{"compound": "RbKS", "space_group": "Pnma", "method": "GW (G0W0@r2SCAN)", "computed direct gap Eg^dir [eV]": 4.43, "quasi-particle pole strength at the valence band top": 0.77, "quasi-particle pole strength at the conduction band bottom": 0.84, "computed Eg^SOC [eV]": 4.42, "computed smallest direct gap including spin–orbit coupling (SOC) [eV]": 4.42}